We ran DFT (PBEsol) on ScAgCd2 (Fm-3m) and found that its elastic constant C44 is 72.05 GPa and its Poisson's ratio (Hill average) is 0.342.
We ran PET-OMat-S (machine-learned potential) on VNb3C2N2 (P4/mmm) and found that its elastic constant C44 is 103.6 GPa, its Poisson's ratio (Hill average) is 0.287, its longitudinal speed of sound in a polycrystal is 8.030 km/s, its transverse speed of sound in a polycrystal is 4.390 km/s and its elastic Debye temperature is 660.1 K.
We ran PET-OMAD-S (machine-learned potential) on trigonal Sn4Si3C (P3m1) and found that its elastic constant C44 is 25.08 GPa, its Poisson's ratio (Hill average) is 0.297, its Vickers hardness (empirical estimate) is 4.740 GPa, its longitudinal speed of sound in a polycrystal is 4.689 km/s, its transverse speed of sound in a polycrystal is 2.520 km/s and its elastic Debye temperature is 290.5 K.
When Cs2CaGeCl6 (Fm-3m) is calculated with DFT (PBEsol), the elastic constant C44 is 10.39 GPa, the Poisson's ratio (Hill average) is 0.280, the longitudinal speed of sound in a polycrystal is 3.864 km/s, the transverse speed of sound in a polycrystal is 2.137 km/s and the elastic Debye temperature is 228.4 K.
When hexagonal Ti2MoC2Si (P63mc) is calculated with PET-OMAD-S (machine-learned potential), the elastic constant C44 is 169.0 GPa, the Poisson's ratio (Hill average) is 0.248, the longitudinal speed of sound in a polycrystal is 7.877 km/s, the transverse speed of sound in a polycrystal is 4.562 km/s and the elastic Debye temperature is 665.1 K.
When rhombohedral MgHg2ZnSe4 (R3m) is calculated with DFT (PBEsol), the elastic constant C44 is 13.73 GPa, the Poisson's ratio (Hill average) is 0.362, the longitudinal speed of sound in a polycrystal is 3.405 km/s, the transverse speed of sound in a polycrystal is 1.585 km/s and the elastic Debye temperature is 178.3 K.
We ran MACE-MPA-0 (machine-learned potential) on tetragonal Y3IrZn2 (P4/mmm) and found that its elastic constant C44 is 42.62 GPa, its Poisson's ratio (Hill average) is 0.293, its longitudinal speed of sound in a polycrystal is 4.052 km/s, its transverse speed of sound in a polycrystal is 2.192 km/s and its elastic Debye temperature is 260.3 K.
We ran rigid-ion Morse (force field) on Li2BaSiO4 (I-42m) and found that its elastic constant C44 is 28.11 GPa, its Poisson's ratio (Hill average) is 0.305, its longitudinal speed of sound in a polycrystal is 5.654 km/s, its transverse speed of sound in a polycrystal is 2.996 km/s and its elastic Debye temperature is 431.2 K.
When rhombohedral Zr2V3Al (R-3m) is calculated with SevenNet-0 (machine-learned potential), the elastic constant C44 is 12.72 GPa, the Poisson's ratio (Hill average) is 0.442, the longitudinal speed of sound in a polycrystal is 4.982 km/s, the transverse speed of sound in a polycrystal is 1.602 km/s and the elastic Debye temperature is 210.5 K.
We ran DFT (PBEsol) on tetragonal KBa2BiO (P4/mmm) and found that its elastic constant C44 is 25.13 GPa, its Poisson's ratio (Hill average) is 0.221, its longitudinal speed of sound in a polycrystal is 3.535 km/s, its transverse speed of sound in a polycrystal is 2.116 km/s and its elastic Debye temperature is 223.4 K.
When trigonal Mg2SeBr2 (P-3m1) is calculated with PET-OMAD-S+D3(BJ) (machine-learned potential), the elastic constant C44 is 11.98 GPa and the Poisson's ratio (Hill average) is 0.257.
When Ca2Al3Ge (P-6m2) is calculated with SevenNet-0 (machine-learned potential) (remark: doubtful: it relaxed to a cell whose proportions differ from the given one's by over 8%), the elastic constant C44 is 17.11 GPa, the Poisson's ratio (Hill average) is 0.325, the longitudinal speed of sound in a polycrystal is 4.603 km/s, the transverse speed of sound in a polycrystal is 2.344 km/s and the elastic Debye temperature is 272.2 K.